DFT results

VAs2O6 (P-31m), start: r²SCAN by spin-polarised G0W0 from r2SCAN (with PBEsol+U's spin-orbit coupling added) -> spin–orbit-corrected G₀W₀(r²SCAN) bandgap 1.96 eV, conduction band edge spin splitting (r2SCAN+G0W0 with SOC) 0.00 eV, energy of the lowest unoccupied d level above the conduction band minimum (G0W0 on r2SCAN, with SOC) 2.56 eV
CoMnO3(OH) (Pmn21) by DFT (r2SCAN) -> bulk modulus 210 GPa
Mg$_{4}$Ti$_{3}$VN$_{8}$ (R$\bar{3}$m), double counting: fixed, bands: pbesol, kelvin: 600 by PBEsol+DMFT at 600 K with a fixed double counting, paramagnetic -> energy gap from paramagnetic DMFT 0.0 eV, effective mass enhancement from dynamical mean-field theory 1.47, Sommerfeld parameter γ per f.u. in dynamical mean-field theory (DMFT) 16.4 mJ/(mol K²), largest screened local moment along one axis from paramagnetic DMFT 0.55 μB, max. local √⟨m_z²⟩ (DMFT) 1.68 μB
(017)-oriented La$_{2}$Th$_{3}$ surface (Immm) by r2SCAN+rVV10 -> workfunction 3.3 eV
Ca$_{3}$RuO$_{5}$ (Cc) by DFT (r2SCAN) -> net magnetic moment μ 0.0 Bohr magnetons per atom
NaSr6Ni3O12 (C2) by r2SCAN+U -> site magnetic moment (max.) 1.95 μB, saturation magnetic polarisation J$_{s}$ 0.12 T
Li$_{2}$VMo$_{3}$N$_{6}$ (P6$_{3}$/mcm), element: N, hole: whole by r2SCAN, with a whole hole -> full-core-hole (FCH) N 1s photoabsorption cross section at the lowest-energy peak 2.332 Mb
ScSiBi$_{4}$ (P2$_{1}$/m) by r2SCAN+rVV10 -> volume 28 Å³/atom